Computed values

We ran r²SCAN+rVV10 on the reaction HfCp(NMe2)3 → C11H22HfN3* + H* (by C-H scission; HfCp(NMe2)3 = (cyclopentadienyl)tris(dimethylamido)hafnium) at a full inhibitor layer of iodoethane (bound by EtI → C2H4* + I* + ½ H2; 2.7 per nm²), less one molecule per cell, on bare W(110) (1.48 nm² cell) (remark: an unconfirmed saddle; the inhibitors move aside, over an unknown barrier; the reference layer relaxed to a lower form) and found that its Bader charge of the reacting W atom at the transition state is 0.26 e, its Bader charge of the reacting C atom at the transition state is -0.43 e and its Bader charge of the reacting H atom at the transition state is -0.10 e.